Computed values

CHfN3Zr3 (R3m, No. 160), neutral N vacancy (site 1 of 3), 32-atom supercell, elemental reference states
functional: PBE
remark: doubtful: it includes the strain energy of another functional's geometry
formation energy: 2.99 eV

Cd4ZnTe5 (Cm), neutral Te vacancy (site 1 of 5), 30-atom cell, from the pure elements
functional: PBEsol+D3
remark: doubtful: it includes the strain energy of another functional's geometry
formation energy: 2.87 eV

MgPb3Se4 (R-3m, No. 166), neutral Pb vacancy (site 2 of 2), 32-atom supercell, elemental reference states
functional: SevenNet-l3i5 (machine-learned potential)
formation energy: 1.53 eV

Al2InP3 (Imm2, No. 44), neutral Al on the In site, 30-atom supercell, elemental reference states
functional: PBE+D3
remark: doubtful: it includes the strain energy of another functional's geometry
formation energy: -0.73 eV

GeHfO8Sn2 (Cmm2, No. 35), neutral O vacancy (site 1 of 4), 24-atom supercell, elemental reference states
functional: MACE-MPA-0 (machine-learned potential)
formation energy: 4.04 eV

Ti2ZrSSe5 (P3m1), neutral S vacancy, 36-atom cell, from the pure elements
functional: PET-OMat-S (machine-learned potential)
remark: doubtful: it includes the strain energy of another functional's geometry
formation energy: 3.11 eV

CNTi2 (R-3m, No. 166), neutral Ti vacancy (next to 3 C and 3 N), 32-atom supercell, elemental reference states
functional: PET-MAD-S 1.6 (machine-learned potential)
formation energy: 6.13 eV

Hg2S3SeZn2 (P3m1, No. 156), neutral S vacancy (next to 1 Hg and 3 Zn), 32-atom supercell, elemental reference states
functional: PBEsol
formation energy: 2.16 eV

Cd2HgSeTe2 (P3m1), neutral Se vacancy, 24-atom cell, from the pure elements
functional: PET-OMat-S (machine-learned potential)
formation energy: 2.43 eV

pyrite-type NiAs2 (Pa-3), neutral Ni vacancy, 24-atom cell, As-rich
functional: PET-MAD-S 1.6 (machine-learned potential)
formation energy: 2.38 eV

BiSb3Se2Te4 (P1, No. 1), neutral Se vacancy (next to 1 Bi and 5 Sb), 30-atom supercell, elemental reference states
functional: PET-OMat-S+D3(BJ) (machine-learned potential)
formation energy: 2.04 eV

BiO6Sc3 (R3, No. 146), neutral Sc vacancy (site 1 of 3), 40-atom supercell, elemental reference states
functional: PBEsol
remark: doubtful
formation energy: 10.58 eV

HgS2Zn (R3m, No. 160), neutral S on the Hg site, 28-atom supercell, elemental reference states
functional: PET-OMat-S (machine-learned potential)
formation energy: 2.42 eV

Al2AsIn3P4 (Cm, No. 8), neutral native P interstitial, 30-atom supercell, elemental reference states
functional: LDA
remark: doubtful: it includes the strain energy of another functional's geometry
formation energy: 2.91 eV

Mo2SSe3 (P3m1, No. 156), neutral Se on the Mo site (next to 3 S and 3 Se), 24-atom supercell, elemental reference states
functional: PBE+D3(BJ)
formation energy: 5.43 eV

zinc-blende InP (F-43m), neutral P vacancy, 32-atom cell, In-rich
functional: SevenNet-0 (machine-learned potential)
formation energy: 1.30 eV